rhombohedral Ga<sub>4</sub>BN<sub>2</sub>As<sub>3</sub> [No. 160] by PBEsol -> density of electronic states g(E) within roughly 0.2 eV on either side of the Fermi level 0.155 states/eV per atom
cubic MoRuCo<sub>4</sub> [No. 216] by LDA -> density of electronic states g(E) within roughly 0.2 eV on either side of the Fermi level 1.699 states/eV per atom, spin polarization ratio near the Fermi energy -37.15 %, highest spin magnetic moment among all atomic sites 0.454 μ_B
cubic Mg<sub>2</sub>Al<sub>6</sub>N [No. 225], with the lattice vectors of Mg<sub>2</sub>Sc<sub>6</sub>N by WC -> density of electronic states g(E) within roughly 0.2 eV on either side of the Fermi level 0.425 states/eV per atom
tetragonal Li<sub>2</sub>CaAsP [No. 107], with the lattice vectors of Li<sub>2</sub>BaAsP by WC -> density of electronic states g(E) within roughly 0.2 eV on either side of the Fermi level 0.159 states/eV per atom
tetragonal La<sub>2</sub>Ir<sub>3</sub>CuGa<sub>4</sub> [No. 115] by rev-vdW-DF2 -> density of electronic states g(E) within roughly 0.2 eV on either side of the Fermi level 0.706 states/eV per atom
orthorhombic Cu<sub>3</sub>In<sub>2</sub> [No. 70] by r2SCAN -> density of electronic states g(E) within roughly 0.2 eV on either side of the Fermi level 0.309 states/eV per atom
W2Hf3C5 [R-3m] by r2SCAN-L -> density of electronic states g(E) within roughly 0.2 eV on either side of the Fermi level 0.331 states/eV per atom
tetragonal MnGa<sub>2</sub> [No. 123] by LDA -> density of electronic states g(E) within roughly 0.2 eV on either side of the Fermi level 0.511 states/eV per atom, mean Fermi velocity ⟨v<sub>F</sub>⟩ 3.683 10⁵ m/s, spin polarization ratio near the Fermi energy -1.95 %, highest spin magnetic moment among all atomic sites 1.474 μ_B
WMo2Ni2 [I4mm] by TASK -> density of electronic states g(E) within roughly 0.2 eV on either side of the Fermi level 0.312 states/eV per atom
hexagonal Hf<sub>4</sub>Si<sub>2</sub>GeZn [No. 187] by WC -> density of electronic states g(E) within roughly 0.2 eV on either side of the Fermi level 0.553 states/eV per atom
Sc2ZnSb4 [P-4m2], +0.8% biaxial strain in the (001) plane by PBEsol (remark: doubtful: the k-mesh, or the interpolation on it, may be too coarse) -> density of electronic states g(E) within roughly 0.2 eV on either side of the Fermi level 0.336 states/eV per atom
cubic V<sub>2</sub>WFe [No. 225] by BLYP -> density of electronic states g(E) within roughly 0.2 eV on either side of the Fermi level 0.696 states/eV per atom, isotropic shear modulus μ (Hill approximation) 92.65 GPa, polycrystalline Young's modulus (Hill) 243.0 GPa, elastic stiffness coefficient c<sub>11</sub> 387.5 GPa, elastic stiffness coefficient c<sub>12</sub> 128.7 GPa, elastic stiffness coefficient c<sub>44</sub> 73.89 GPa
Y2Pt4ZnGa3 [P-4m2] by LDA -> density of electronic states g(E) within roughly 0.2 eV on either side of the Fermi level 0.432 states/eV per atom
monoclinic Sr2SnRuO6 [#12] by PBEsol -> density of electronic states g(E) within roughly 0.2 eV on either side of the Fermi level 0.487 states/eV per atom, spin polarization ratio near the Fermi energy -99.18 %, highest spin magnetic moment among all atomic sites 1.371 μ_B
tetragonal MgCdPd<sub>4</sub>Ga<sub>2</sub> [No. 123] by r2SCAN -> density of electronic states g(E) within roughly 0.2 eV on either side of the Fermi level 0.369 states/eV per atom
tetragonal VPd<sub>2</sub>Au [No. 123] by r2SCAN -> density of electronic states g(E) within roughly 0.2 eV on either side of the Fermi level 0.833 states/eV per atom, mean Fermi velocity ⟨v<sub>F</sub>⟩ 4.317 10⁵ m/s
tetragonal LaAu<sub>2</sub>Zn<sub>2</sub> [No. 139] by WC -> density of electronic states g(E) within roughly 0.2 eV on either side of the Fermi level 0.594 states/eV per atom
ZrNbF6 [Fm-3m] by MS0 (remark: doubtful: a missing or small moment may come from starting with too little spin, or none) -> density of electronic states g(E) within roughly 0.2 eV on either side of the Fermi level 1.154 states/eV per atom
Ru5InAl4 [P4/mmm] by LDA -> density of electronic states g(E) within roughly 0.2 eV on either side of the Fermi level 0.837 states/eV per atom
La2Fe2CoPtB4 [C222], +1.5% uniaxial strain along [001] by vdW-DF3-opt1 -> density of electronic states g(E) within roughly 0.2 eV on either side of the Fermi level 0.489 states/eV per atom
tetragonal Y<sub>4</sub>Ir<sub>3</sub>Au [No. 123] by r2SCAN-L (remark: doubtful) -> density of electronic states g(E) within roughly 0.2 eV on either side of the Fermi level 0.467 states/eV per atom
IrSn4 [Ccce], -2% uniaxial strain along [001] by OFR2 (remark: doubtful) -> density of electronic states g(E) within roughly 0.2 eV on either side of the Fermi level 0.380 states/eV per atom
trigonal Ga<sub>2</sub>AlBP<sub>3</sub>Sb [No. 156], +1.5% biaxial strain in (0001), no Poisson relaxation by HSE06 -> density of electronic states g(E) within roughly 0.2 eV on either side of the Fermi level 0.052 states/eV per atom
orthorhombic Ti<sub>3</sub>SiC [No. 63] by PBEsol -> density of electronic states g(E) within roughly 0.2 eV on either side of the Fermi level 0.598 states/eV per atom, isotropic shear modulus μ (Hill approximation) 115.1 GPa, polycrystalline Young's modulus (Hill) 283.5 GPa, Hill-averaged Poisson ratio 0.232, longitudinal sound velocity v<sub>l</sub> (polycrystalline) 8.453 km/s, transverse wave speed c<sub>T</sub> in a polycrystalline solid 4.996 km/s